DFT results

compound	space group	case	method	remark	E_f [eV]
Ti5Ru4Al	P4/mmm	neutral Ti-on-Al antisite defect (TiAl), 40-atom cell, from the pure elements	r2SCAN+D3(BJ)	doubtful: it includes the strain energy of another functional's geometry	0.06
ZrPt6Zn5	C2/m	neutral vacant Zn site (VZn) (site 1 of 3), 36-atom cell, from the pure elements	r2SCAN+SOC	doubtful: it includes the strain energy of another functional's geometry	1.33
NbMoSSe3	Pmm2	neutral Se-on-S antisite defect (SeS), 24-atom cell, from the pure elements	r2SCAN+D3(BJ)	-	0.47
TiHg2Cd	P4/mmm	neutral Hg-on-Ti antisite defect (HgTi), 32-atom cell, from the pure elements	DFT (PBEsol)	-	0.77
BiInSb2Te6	P1	neutral Sb vacancy (site 2 of 2), 30-atom cell, from the pure elements	r2SCAN+D3(BJ)	-	2.01
RhSi2	Cmce	neutral Si interstitial, 48-atom cell, Si-rich	DFT (r2SCAN)	doubtful	2.11
TaRu3	P63/mmc	neutral vacant Ru site (VRu), 24-atom cell, Ru-rich	DFT (r2SCAN)	-	2.14
Sr2Mg5Si3	P4mm	neutral interstitial H (H(i)), 30-atom cell, from the pure elements	DFT (PBEsol)	-	-0.32